Calculated properties

monoclinic (P21/c) HfO2 with La on 12.5% of the cation sites and W on 6.25% of the cation sites, stress-free, one quasi-random Hf26La4W2O64 cell by r2SCAN+rVV10 (remark: not checked against measurements; the monoclinic phase is strongly distorted) => ⟨ε∞⟩ 4.64
InGaZnO4 in the amorphous state, Zn atom (bonded to 5 O; 3.51 Å from the defect) at interstitial H (charge -1; as H on metal; nearest metals Ga at 1.6 Å, Zn at 1.8 Å, Zn at 2.9 Å, Ga at 3.1 Å and Zn at 3.5 Å) by DFT-r2SCAN (remark: such values missed their lab check; a learned potential made the glass; usually not the lowest form at this charge; includes a lasting rearrangement of the glass) => zinc-67 quadrupolar coupling C_Q -9.3 MHz, quadrupole asymmetry parameter η 0.79
gaseous ReOF3, name: trifluorooxorhenium by r2SCAN-D4//ωB97X-D3(BJ) (remark: not checked against measurements) => ionisation energy (vertical) 10.01 eV, adiabatic ionization energy 9.45 eV, VEA 1.79 eV, adiabatic electron affinity 2.76 eV, VDE of the anion 3.17 eV
rutile TiO2 with 1 Ti replaced by Er and 1 interstitial hydrogen in a supercell of 8 formula units, lowest arrangement found, stress-free, space group P1, the ideal rutile cell's axes a ≤ b by r2SCAN+rVV10 (remark: not checked against measurements; the cell is polar, so this may be a frozen ferroelectric's response; undoped rutile TiO2 comes out much too soft; includes local shifts around the defects) => P_ion (formal charges) 15.3 μC cm⁻²